Computed values

At the r²SCAN level, the (001) surface plane of Cu₂NiTi in P4/nmm, no. 129 (t_film = 10.4 Å) shows a work function Φ of 4.7 eV.

At the vdW-DF-cx level, the (100) surface of Ta3Mo in Pmma (4.6 Å film) shows a work function Φ of 4.2 eV.

At the GGA-PBEsol level, the (101̄0) surface plane of CuCoRu in P3̄m1, no. 164 (t_film = 4.5 Å) shows a work function Φ of 4.8 eV.

According to HSE, the (100) surface plane of PtZr₂Si₂ in P4/mbm, no. 127 (t_film = 12.7 Å) has a work function Φ of 3.5 eV.

According to r²SCAN, the (101̄0) surface plane of ZnCoLa in P6̄2m, no. 189 (t_film = 6.1 Å) has a work function Φ of 2.6 eV.

At the GGA-PBEsol level, the (100) surface plane of AlGaZn₂Ca in Imm2, no. 44 (t_film = 6.1 Å) shows a work function Φ of 3.8 eV.

At the SOGGA level, the (010) surface plane of In₂ZnBa₅ in Pbam, no. 55 (t_film = 21.2 Å) shows a work function Φ of 2.1 eV.

At the mBEEF level, the (100) surface plane of PdHf₂Ge₂ in P4/mbm, no. 127 (t_film = 9.8 Å) shows a work function Φ of 3.7 eV.

At the GGA-PBEsol level, a (100) film of CaInN (about 11 Å thick (on the ordered crystal's own axes), with Ag for the outermost In) shows a work function Φ of 3.4 eV.

According to r²SCAN, the (110) surface plane of WTaGe₂Si₂ in P4/mmm, no. 123 (t_film = 11.6 Å) has a work function Φ of 4.4 eV.

According to vdW-DF3-opt2, the (101̄1) surface plane of Zn₇Hf₆ in R3̄m, no. 166 (t_film = 4.4 Å) has a work function Φ of 3.9 eV.

At the HSE level, the (100) surface plane of Bi₂HgSn₂ in P1̄, no. 2 (t_film = 8.8 Å) shows a work function Φ of 4.3 eV.

According to r2SCAN-L, the (010) surface plane of Al₆Co₅Fe in Cmmm, no. 65 (t_film = 12.0 Å) has a work function Φ of 4.8 eV.

At the r²SCAN level, the (100) surface plane of Cu₃Ir in P4/nmm, no. 129 (t_film = 4.0 Å) shows a work function Φ of 4.6 eV.

According to vdW-DF-cx, the (100) surface plane of In₂AuPd₈ in C2/m, no. 12 (t_film = 13.4 Å) has a work function Φ of 4.4 eV.

According to HSE, the (100) surface plane of Ni₂Y₃Si₂ in Immm, no. 71 (t_film = 8.0 Å) has a work function Φ of 3.4 eV.

At the r2SCAN+SOC level, the (110) surface plane of AgAuZr₂ in P4/mmm, no. 123 (t_film = 6.5 Å) shows a work function Φ of 3.7 eV.

At the r2SCAN+SOC level, the (010) surface plane of SnTa₅ in Cmmm, no. 65 (t_film = 6.8 Å) shows a work function Φ of 5.0 eV.

According to WC, the (110) surface plane of Au₂YMg in P4/mmm, no. 123 (t_film = 9.6 Å) has a work function Φ of 3.5 eV.

According to vdW-DF, the (100) surface plane of Mn₃Sr₂As₂O₂ in I4/mmm, no. 139 (t_film = 3.9 Å) has a work function Φ of 2.5 eV.

At the r²SCAN level, the (10-10) surface of ScOsGe in P-62m (18.0 Å film) shows a work function Φ of 4.1 eV.

At the GGA-PBEsol level, the (112̄0) surface plane of Ir₃Mn in P6̄m2, no. 187 (t_film = 4.0 Å) shows a work function Φ of 5.0 eV.

At the vdW-DF2 level, the (110) surface plane of ZnAg₃Y₄ in P4/mmm, no. 123 (t_film = 12.6 Å) shows a work function Φ of 3.7 eV.

At the HSE level, the (010) surface of CaMg5Ga2 in Immm (12.6 Å film) shows a work function Φ of 3.2 eV.

At the vdW-DF level, the (101) surface of La4YSn3 in I4/mcm (13.9 Å film) shows a work function Φ of 2.5 eV.

According to GGA-PBEsol, the (100) surface plane of NiRuMo₂ in I4/mmm, no. 139 (t_film = 7.6 Å) has a work function Φ of 4.5 eV.

At the HSE level, the (110) surface plane of InCuCoSc in F4̄3m, no. 216 (t_film = 6.6 Å) (remark: doubtful) shows a work function Φ of 3.9 eV.

According to r²SCAN, the (101̄0) surface plane of PtAs in P6₃/mmc, no. 194 (t_film = 10.1 Å) has a work function Φ of 4.9 eV.

At the BEEF-vdW level, the (101̄0) surface plane of NiCo₅ in P6̄2m, no. 189 (t_film = 11.1 Å) shows a work function Φ of 4.6 eV.

According to r²SCAN, the (001) surface of BaPtGe in P213 (13.5 Å film) has a work function Φ of 2.9 eV.

At the DFT-LDA level, a (11-20) film of KIrF6 (about 8 Å thick (on the ordered crystal's own axes)) shows a work function Φ of 7.4 eV.

According to MS1, the (001) surface plane of Ni₂Nb in I4/mmm, no. 139 (t_film = 3.9 Å) has a work function Φ of 4.9 eV.